[r²SCAN+rVV10] C7H11NO8Sr (P-1): average Bader charge of Sr = 1.71 e, average Bader charge of C = 0.65 e, average Bader charge of O = -1.28 e, average Bader charge of N = -1.33 e, average Bader charge of H = 0.48 e
[r²SCAN] RuIr2 (Immm): average Bader charge of Ru = 0.31 e, average Bader charge of Ir = -0.16 e
[r²SCAN] CaRh4B (P6/mmm): average Bader charge of Ca = 1.42 e, average Bader charge of Rh = -0.37 e, average Bader charge of B = 0.07 e
[r²SCAN] Mg2Rh2P (P4/mbm): average Bader charge of Mg = 1.58 e, average Bader charge of Rh = -1.33 e, average Bader charge of P = -0.49 e
[r²SCAN] MnAuAsO (P4/nmm): average Bader charge of Mn = 1.48 e, average Bader charge of Au = -0.16 e, average Bader charge of As = 0.00 e, average Bader charge of O = -1.31 e
[r²SCAN+U] NiVF6 (P-1): average Bader charge of Ni = 1.56 e, average Bader charge of V = 2.46 e, average Bader charge of F = -0.67 e
[r²SCAN] Sc2TaRh9 (P4/mmm): average Bader charge of Sc = 1.60 e, average Bader charge of Ta = 1.62 e, average Bader charge of Rh = -0.54 e
[r²SCAN] Y3RuIn3Sn2 (P-62m): average Bader charge of Y = 1.61 e, average Bader charge of Ru = -1.39 e, average Bader charge of In = -0.13 e, average Bader charge of Sn = -1.52 e
[r²SCAN+rVV10] CsLiTlI3 (Cmcm): average Bader charge of Cs = 0.82 e, average Bader charge of Li = 0.89 e, average Bader charge of Tl = 0.57 e, average Bader charge of I = -0.76 e
[r²SCAN+rVV10] TlUCl6 (C2/m): average Bader charge of Tl = 0.84 e, average Bader charge of U = 2.50 e, average Bader charge of Cl = -0.56 e
[r²SCAN+rVV10] C5H5N2NaO4 (P-1): average Bader charge of Na = 0.90 e, average Bader charge of C = 0.46 e, average Bader charge of O = -0.91 e, average Bader charge of N = -0.55 e, average Bader charge of H = 0.31 e
[r²SCAN+rVV10] Y6InSi2Se3 (C2/m): average Bader charge of Y = 1.70 e, average Bader charge of In = -1.56 e, average Bader charge of Si = -2.08 e, average Bader charge of Se = -1.50 e
[r²SCAN] NdRhIn (P-62m): average Bader charge of Nd = 1.45 e, average Bader charge of Rh = -1.38 e, average Bader charge of In = -0.06 e
[r²SCAN] Li4TeS (P4/mmm): average Bader charge of Li = 0.88 e, average Bader charge of Te = -1.73 e, average Bader charge of S = -1.78 e
[r²SCAN+U] Ba2CaCu2HgO6 (Hg1212): average Bader charge of Ba = 1.55 e, average Bader charge of Ca = 1.58 e, average Bader charge of Cu = 1.05 e, average Bader charge of Hg = 0.67 e, average Bader charge of O = -1.24 e
[r²SCAN] Sr2PdSn6 (P-3m1): average Bader charge of Sr = 1.35 e, average Bader charge of Pd = -0.75 e, average Bader charge of Sn = -0.33 e